{"formula": "monoclinic MoN2O2Ti", "sg": "C2/m", "case": "-0.5% biaxial strain in the (010) plane", "xc": "DFT (PBE)", "V/N [A^3/atom]": 12.8}